Calculated properties

- Bi3TiF13 (space group Cmcm): r²SCAN K_0 34 GPa
- orthorhombic intermetallic YCoGa (space group Pnma, no. 62): r²SCAN K_0 80 GPa
- K2TiO3 (space group Cmcm): r²SCAN K_0 62 GPa
- H6SiC2P2O6 (space group P63): r2SCAN+rVV10 K_0 22 GPa
- monoclinic Li10Lu10O19 (lithium lutetium oxide) (space group P2, no. 3): r²SCAN K_0 108 GPa
- orthorhombic intermetallic Ir15Ga16 (space group Cmmm, no. 65): r²SCAN K_0 235 GPa
- Be5Sb2Te4 (space group Pnma): r2SCAN+rVV10 K_0 59 GPa
- tetragonal La2O3Te2U (space group P4/nmm, no. 129): r²SCAN K_0 78 GPa
- monoclinic TlPbCdBr5 (thallium lead cadmium bromide) (space group P2_1/c, no. 14): r2SCAN+rVV10 K_0 21 GPa
- trigonal NiAu2Ga4Ge2 (nickel gold gallium germanide) (space group P-3m1, no. 164): PBEsol K_0 97 GPa
- rhombohedral CsY4SnS4 (cesium yttrium tin sulfide) (space group R-3m, no. 166): r²SCAN K_0 57 GPa
- rhombohedral Li8TaNb7O24 (lithium tantalum niobium oxide) (space group R3, no. 146): r²SCAN K_0 119 GPa
- monoclinic Hf2TiO6 (hafnium titanium oxide) (space group P2_1/c, no. 14): r2SCAN+U K_0 168 GPa
- monoclinic Ca3La2O12Te2 (space group P2_1/c, no. 14): r²SCAN K_0 101 GPa
- triclinic Cs11InNb4S12Te4 (space group P1, no. 1): r2SCAN+rVV10 K_0 15 GPa
- MgPt2Sn3 (space group P-4m2): r²SCAN K_0 106 GPa
- monoclinic Bi4Cu4O4S5 (space group P2/m, no. 10): r2SCAN+rVV10 K_0 78 GPa
- tetragonal SrPd2As2 (strontium palladium arsenide) (space group P4/nmm, no. 129): r²SCAN K_0 96 GPa
- TlSr2MnMoReO12 (space group C2/c): r²SCAN K_0 50 GPa
- Ti3Ga (space group I4/mmm): r²SCAN K_0 114 GPa
- CuTcO4 (space group Cmcm): r²SCAN K_0 43 GPa
- Eu4ZrN4 (space group C2/c): r²SCAN K_0 88 GPa
- rhombohedral CsDySe2 (cesium dysprosium selenide) (space group R-3m, no. 166): r2SCAN+rVV10 K_0 41 GPa
- rhombohedral Bi2S2Te (space group R3m, no. 160): r2SCAN+rVV10 K_0 34 GPa